Simulation summary

- RuSi2 [Cmce]: Boltzmann equation in r2SCAN share of the lattice thermal conductivity that is tunnelling between modes at 300 K by the Boltzmann equation in r2SCAN 2.00 %, ratio of the best direction's lattice thermal conductivity to the worst's at 300 K by the Boltzmann equation in r2SCAN 1.14, lattice thermal conductivity in its worst direction at 300 K by the Boltzmann equation in r2SCAN 18.77 W/(m K), mean width of the phonons, as a share of their frequency, at 300 K by the Boltzmann equation in r2SCAN 0.40 %, mean lattice thermal conductivity in r2SCAN at 300 K 19.9 W/(m K)
- YAl3O6 [C2/c]: Boltzmann equation in r2SCAN share of the lattice thermal conductivity that is tunnelling between modes at 300 K by the Boltzmann equation in r2SCAN 7.96 %, ratio of the best direction's lattice thermal conductivity to the worst's at 300 K by the Boltzmann equation in r2SCAN 1.34, lattice thermal conductivity in its worst direction at 300 K by the Boltzmann equation in r2SCAN 7.39 W/(m K), mean width of the phonons, as a share of their frequency, at 300 K by the Boltzmann equation in r2SCAN 1.50 %, mean lattice thermal conductivity in r2SCAN at 300 K 8.3 W/(m K)
- In4Bi3As [P-43m]: HSE06 with spin-orbit coupling band gap by HSE06 with spin-orbit coupling 0.00 eV, inversion energy by HSE06 (negative if inverted) -1.72 eV
- ordered Cs2K0.5Li0.5GaF6 [R-3m]: r2SCAN density 4.47 g/cm³, energy above competing phases -6 meV/atom, cohesive energy 4.16 eV/atom
- LiAlSnSe4 [I-4]: r2SCAN+rVV10 net magnetic moment 0.00 μB per atom
- TlFeMo2O8 [Pnma]: r2SCAN+U (remark: without LO-TO splitting) highest zone-center phonon frequency 970 cm⁻¹
- Ba4Ta2O9 [P63/m]: DD-r2SCANH with spin-orbit coupling calculated band gap 6.82 eV
- Hf3SiC [Cmcm]: r2SCAN, intrinsic part, bands filled at 300 K spin Hall conductivity in r2SCAN with the spin along its own flow 79 ħ/e S/cm, spin Hall conductivity in r2SCAN -161 ħ/e S/cm